Calculated properties

1. gas-phase dissociative ionization e⁻ + AlCl2(hfac) → AlCl2 + hfac⁺ (rearranged) + 2 e⁻, hfac: hexafluoroacetylacetonato: ωB97M-V//ωB97X-D3(BJ) (remark: not checked against measurements) thermochemical threshold energy at 0 K 15.93 eV
2. formation of the SrH⁺/H⁻ ion pair in electron collisions with free SrH2 molecules: CCSD(T)//ωB97X-D3(BJ) (remark: not checked against measurements) thermochemical threshold energy at 0 K 6.94 eV
3. loss of H⁻ from MoH(CO) on gas-phase electron attachment to leave neutral Mo(CO): CCSD(T)//ωB97X-D3(BJ) (remark: not checked against measurements) thermochemical threshold energy at 0 K 2.13 eV
4. the gas-phase dissociative electron attachment e⁻ + WF5(SH) → WF5 + SH⁻: r²SCAN-D4//ωB97X-D3(BJ) (remark: not checked against measurements) thermochemical threshold energy at 0 K 0.46 eV
5. gas-phase electron-impact dissociative ionization e + SnBr3I → SnBr2I⁺ + Br + 2e: B2GP-PLYP-D3(BJ)//ωB97X-D3(BJ) (remark: not checked against measurements) thermochemical threshold energy at 0 K 10.91 eV
6. gas-phase dissociative ionization e⁻ + Sn(acac) → Sn⁺ + acac + 2 e⁻, acac: acetylacetonato: PBE0-D3(BJ)//ωB97X-D3(BJ) (remark: not checked against measurements) thermochemical threshold energy at 0 K 10.70 eV
7. formation of the GeI2⁺/Cl⁻ ion pair in electron collisions with free GeClI2 molecules: CCSD(T)//ωB97X-D3(BJ) (remark: not checked against measurements) thermochemical threshold energy at 0 K 7.57 eV
8. gas-phase dissociative electron attachment e⁻ + SiMe2(SMe) → SiMe(SMe)⁻ + CH3: PBE0-D3(BJ)//ωB97X-D3(BJ) (remark: not checked against measurements) thermochemical threshold energy at 0 K 1.72 eV
9. gas-phase electron-impact dissociative ionization e + OsS2 → OsS⁺ + S + 2e: r²SCAN-D4//ωB97X-D3(BJ) (remark: not checked against measurements; a ground state's spin is unsure) thermochemical threshold energy at 0 K 13.53 eV
10. gas-phase dissociative ionization e⁻ + BCl2(Me-amd) → BCl(Me-amd) + Cl⁺ + 2 e⁻, Me-amd: N,N'-dimethylacetamidinato: ωB97M-V//ωB97X-D3(BJ) (remark: not checked against measurements) thermochemical threshold energy at 0 K 17.48 eV
11. the gas-phase dissociative ionization e⁻ + SnCl3(NiPr2) → SnCl2(NiPr2)⁺ (as loosely held pieces) + Cl + 2 e⁻: PBE0-D3(BJ)//ωB97X-D3(BJ) (remark: not checked against measurements) thermochemical threshold energy at 0 K 8.93 eV
12. the gas-phase dissociative electron attachment e⁻ + HfCl3(Me-amd) → HfCl3⁻ + Me-amd, Me-amd: N,N'-dimethylacetamidinato: B2GP-PLYP-D3(BJ)//ωB97X-D3(BJ) (remark: not checked against measurements) thermochemical threshold energy at 0 K 4.11 eV
13. loss of O⁻ from ReO2Br on gas-phase electron attachment to leave neutral ReOBr: B2GP-PLYP-D3(BJ)//ωB97X-D3(BJ) (remark: not checked against measurements) thermochemical threshold energy at 0 K 5.68 eV
14. gas-phase dissociative electron attachment e⁻ + HfCpH → HfCp⁻ + H: CCSD(T)//ωB97X-D3(BJ) (remark: not checked against measurements; a ground state's spin is unsure; a structure keeps a stray imaginary mode; spin-contaminated) thermochemical threshold energy at 0 K 2.55 eV
15. gas-phase ion-pair formation e⁻ + SnCl3(dmae) → SnCl2(dmae)⁺ + Cl⁻ + e⁻, dmae: 2-dimethylaminoethoxo: B2GP-PLYP-D3(BJ)//ωB97X-D3(BJ) (remark: not checked against measurements) thermochemical threshold energy at 0 K 6.50 eV
16. formation of the NH2⁺/Br⁻ ion pair in electron collisions with free NH2Br molecules: r²SCAN-D4//ωB97X-D3(BJ) (remark: not checked against measurements) thermochemical threshold energy at 0 K 9.81 eV
17. gas-phase DI process e⁻ + TeCl(NCO) → 2e⁻ + TeCl⁺ + NCO: B2GP-PLYP-D3(BJ)//ωB97X-D3(BJ) (remark: not checked against measurements) thermochemical threshold energy at 0 K 11.38 eV
18. gas-phase dissociative electron attachment e⁻ + MoCp(OMe)2 → Mo(OMe)2 + Cp⁻: PBE0-D3(BJ)//ωB97X-D3(BJ) (remark: not checked against measurements; a ground state's spin is unsure) thermochemical threshold energy at 0 K 2.06 eV
19. the gas-phase ion-pair formation e⁻ + SnH(NH2) → Sn(NH2)⁺ + H⁻ + e⁻: CCSD(T)//ωB97X-D3(BJ) (remark: not checked against measurements) thermochemical threshold energy at 0 K 8.59 eV
20. the gas-phase dissociative ionization e⁻ + Zn(SiMe3)2 → Zn(SiMe3) + SiMe3⁺ + 2 e⁻: B2GP-PLYP-D3(BJ)//ωB97X-D3(BJ) (remark: not checked against measurements) thermochemical threshold energy at 0 K 8.82 eV
21. gas-phase ion-pair formation e⁻ + Si(OMe)2(OtBu) → Si(OMe)(OtBu)⁺ + OCH3⁻ + e⁻: r²SCAN-D4//ωB97X-D3(BJ) (remark: not checked against measurements) thermochemical threshold energy at 0 K 9.43 eV
22. ionizing collision of an electron with a free GeH2(SiH3) molecule producing GeH(SiH3) + H⁺ + 2e: CCSD(T)//ωB97X-D3(BJ) (remark: not checked against measurements) thermochemical threshold energy at 0 K 16.18 eV
23. the gas-phase dissociative ionization e⁻ + GaMe(nPr) → Ga(nPr)⁺ + CH3 + 2 e⁻: CCSD(T)//ωB97X-D3(BJ) (remark: not checked against measurements) thermochemical threshold energy at 0 K 8.81 eV
24. gas-phase dissociative ionization e⁻ + SiH3(StBu) → SiH3⁺ + StBu + 2 e⁻: ωB97M-V//ωB97X-D3(BJ) (remark: not checked against measurements) thermochemical threshold energy at 0 K 11.62 eV
25. the gas-phase ion-pair formation e⁻ + SiCl2(OtBu) → SiCl(OtBu)⁺ + Cl⁻ + e⁻: PBE0-D3(BJ)//ωB97X-D3(BJ) (remark: not checked against measurements) thermochemical threshold energy at 0 K 7.93 eV
26. gas-phase dissociative ionization e⁻ + WO2(NEtMe)2 → WO2(NEtMe)⁺ (rearranged) + NEtMe + 2 e⁻: B2GP-PLYP-D3(BJ)//ωB97X-D3(BJ) (remark: not checked against measurements) thermochemical threshold energy at 0 K 11.77 eV
27. the gas-phase dissociative electron attachment e⁻ + PdMe2 → PdMe⁻ + CH3: PBE0-D3(BJ)//ωB97X-D3(BJ) (remark: not checked against measurements) thermochemical threshold energy at 0 K 1.07 eV
28. gas-phase DI process e⁻ + Si(SiH3)Cl2 → 2e⁻ + SiCl2⁺ + SiH3: r²SCAN-D4//ωB97X-D3(BJ) (remark: not checked against measurements) thermochemical threshold energy at 0 K 11.01 eV
29. gas-phase ion-pair formation e⁻ + Zr(OEt) → Zr⁺ + OEt⁻ + e⁻: ωB97M-V//ωB97X-D3(BJ) (remark: not checked against measurements; an atom's spin-orbit lowering may be too small) thermochemical threshold energy at 0 K 9.73 eV
30. gas-phase ion-pair formation e⁻ + HNsBu2 → CH3CHNHCH(CH3)CH2CH3⁺ + C2H5⁻ + e⁻, parent molecule: di-sec-butylamine: PBE0-D3(BJ)//ωB97X-D3(BJ) (remark: not checked against measurements) thermochemical threshold energy at 0 K 8.67 eV
31. loss of Cl⁻ from YCl3 on gas-phase electron attachment to leave neutral YCl2: ωB97M-V//ωB97X-D3(BJ) (remark: not checked against measurements) thermochemical threshold energy at 0 K 1.76 eV
32. gas-phase dissociative electron attachment e⁻ + GaCl2(NHtBu) → GaCl2⁻ + NHtBu: B2GP-PLYP-D3(BJ)//ωB97X-D3(BJ) (remark: not checked against measurements) thermochemical threshold energy at 0 K 0.51 eV